First-principles data

diamond cubic Si, interstitial H atom complexed with S at a substitutional site, charge 0, spin 1/2, about C3v symmetry, nucleus: Si with 1 S at 2.33 Å and 3 Si at 2.34 to 2.35 Å, with the most spin, mean of 3 alike by HSE (remark: the cell is far too small for this state; the isotropic part lacks core polarization) → eigenvalue of A(²⁹Si) closest to zero -24.7 MHz, ²⁹Si A-tensor principal component of second-largest magnitude -24.8 MHz, silicon-29 hyperfine interaction along the principal axis of strongest coupling -49.0 MHz
β-Si3N4, Tc dopant on a Si site, charge -2, spin 1/2, about C1 symmetry, nucleus: Si with 4 N at 1.64 to 1.77 Å, 3.03 Å from the atom with the most spin by HSE (remark: the isotropic part lacks core polarization) → eigenvalue of A(²⁹Si) closest to zero -11.3 MHz, ²⁹Si A-tensor principal component of second-largest magnitude -13.2 MHz, silicon-29 hyperfine interaction along the principal axis of strongest coupling -15.8 MHz